Ni$_{x}$Co$_{1-x}$Al (x = 0.233) (Pm$\bar{3}$m), random solid solution by r2SCAN meta-GGA => mean abs. μ$_{spin}$ in Co spheres 0.68 Bohr magnetons, mean abs. μ$_{spin}$ in Ni spheres 0.22 Bohr magnetons
rock-salt ZrN (Fm$\bar{3}$m), Ni as a dilute alloying solute by r2SCAN meta-GGA (remark: it replaces N; with a chemical potential of -3.43 eV for the replaced atom) => heat of solution ΔH$_{sol}$ from the pure element 1.35 eV